First-principles data

α-alumina (space group R3̄c), defect pair of a C dopant on an O site and a La dopant on an Al site, charge +1, spin 1/2, about C1 symmetry, nucleus: O with 3 Al at 1.82 to 2.14 Å, 2.35 Å from the atom with the most spin; HSE06 hybrid DFT (remark: this charge is never the stable one); net p-electron spin within the atom's projector augmented-wave sphere 0.105 electrons
wurtzite AlN (space group P63mc), Pd on Al's site, charge 0, spin 3/2, about C3v symmetry, nucleus: N with 4 Al at 1.88 to 1.90 Å, 4.8 Å from the atom with the most spin, mean of 6 alike; HSE06 hybrid DFT; net p-electron spin within the atom's projector augmented-wave sphere 0.011 electrons
m-zirconia, Ag dopant on a Zr site, charge -2, spin 1/2, about C1 symmetry, nucleus: O with 3 Zr at 2.09 to 2.22 Å and 1 Ag at 2.12 Å, 2.12 Å from the atom with the most spin; HSE06 hybrid DFT; net p-electron spin within the atom's projector augmented-wave sphere 0.069 electrons
monoclinic hafnium oxide, defect pair of a N dopant on an O site and a Ti dopant on a Hf site, charge +2, spin 1/2, on the O site with 3 Hf at a mean 2.08 Å, about C1 symmetry, nucleus: O with 1 N at 1.37 Å, 2 Hf at 2.23 to 2.26 Å and 1 Ti at 2.26 Å, 1.37 Å from the atom with the most spin; HSE06 hybrid DFT; net p-electron spin within the atom's projector augmented-wave sphere 0.082 electrons
β-gallium oxide, defect pair of a Fe dopant on a Ga site and a Li dopant on a Ga site, charge 0, spin 5/2, on the Ga site with 4 O at a mean 1.84 Å and the Ga site with 6 O at a mean 2.00 Å, about C1 symmetry, nucleus: O with 2 Ga at 1.83 to 1.98 Å and 1 Fe at 1.94 Å, 1.94 Å from the atom with the most spin; HSE06 hybrid DFT; net p-electron spin within the atom's projector augmented-wave sphere 0.092 electrons
HfZrO4 (space group Pc), Mg on Hf's site next to Ta on Hf's site, polar orthorhombic phase, Hf and Zr in alternate (001) planes, charge 0, spin 1/2, about C1 symmetry, nucleus: O with 1 Mg at 2.10 Å, 1 Hf at 2.27 Å and 1 Zr at 2.28 Å, with the most spin; HSE06 hybrid DFT; net p-electron spin within the atom's projector augmented-wave sphere 0.693 electrons